DFT results

- silicon (Si), N_Si, q = +1: GGA-PBEsol direction-independent on-site spring constant k of nitrogen 9.2 eV/Å²
- wurtzite beryllium oxide (P6₃mc), N_O, q = -1: r²SCAN N self-force constant along the softest principal axis 29.6 eV/Å², intermediate principal value of the onsite force-constant tensor Φii of the nitrogen atom 30.6 eV/Å², maximum principal value of the onsite force-constant tensor Φii of the nitrogen atom 30.6 eV/Å²
- magnesium oxide (MgO), Nᵢ, q = -1: GGA-PBEsol (remark: rough, as an atom is too loosely held to be harmonic) N self-force constant along the softest principal axis 13.0 eV/Å², intermediate principal value of the onsite force-constant tensor Φii of the nitrogen atom 21.8 eV/Å², maximum principal value of the onsite force-constant tensor Φii of the nitrogen atom 36.5 eV/Å²
- c-indium oxide, N_O, charge-neutral, 1 unpaired spin: GGA-PBEsol N self-force constant along the softest principal axis 6.2 eV/Å², intermediate principal value of the onsite force-constant tensor Φii of the nitrogen atom 9.7 eV/Å², maximum principal value of the onsite force-constant tensor Φii of the nitrogen atom 17.0 eV/Å²
- indium nitride (InN): GGA-PBEsol (remark: the host's gap nearly or wholly closes in this functional) N self-force constant along the softest principal axis 12.9 eV/Å², intermediate principal value of the onsite force-constant tensor Φii of the nitrogen atom 13.5 eV/Å², maximum principal value of the onsite force-constant tensor Φii of the nitrogen atom 13.5 eV/Å²
- 4H-silicon carbide, N_C, 4H, C(h) site, q = +1: HSE direction-independent on-site spring constant k of nitrogen 19.3 eV/Å²
- zinc-blende AlAs (F-43m), N on As's site, neutral: GGA-PBEsol direction-independent on-site spring constant k of nitrogen 11.0 eV/Å²
- cubic diamond (carbon), Nᵢ, q = -1: HSE (remark: from a small supercell, whose images affect the defect strongly) N self-force constant along the softest principal axis 12.0 eV/Å², intermediate principal value of the onsite force-constant tensor Φii of the nitrogen atom 78.1 eV/Å², maximum principal value of the onsite force-constant tensor Φii of the nitrogen atom 104 eV/Å²
- α-alumina, N_O, q = -1: GGA-PBEsol N self-force constant along the softest principal axis 15.3 eV/Å², intermediate principal value of the onsite force-constant tensor Φii of the nitrogen atom 29.2 eV/Å², maximum principal value of the onsite force-constant tensor Φii of the nitrogen atom 36.7 eV/Å²
- aluminum antimonide (AlSb), N_Sb, electrically neutral: r²SCAN direction-independent on-site spring constant k of nitrogen 9.6 eV/Å²
- rutile germanium dioxide, N_O, q = -1: HSE N self-force constant along the softest principal axis 7.5 eV/Å², intermediate principal value of the onsite force-constant tensor Φii of the nitrogen atom 33.9 eV/Å², maximum principal value of the onsite force-constant tensor Φii of the nitrogen atom 48.3 eV/Å²
- cubic boron phosphide, Nᵢ, q = +1: HSE (remark: from a small supercell, whose images affect the defect strongly) N self-force constant along the softest principal axis 5.2 eV/Å², intermediate principal value of the onsite force-constant tensor Φii of the nitrogen atom 36.4 eV/Å², maximum principal value of the onsite force-constant tensor Φii of the nitrogen atom 49.3 eV/Å²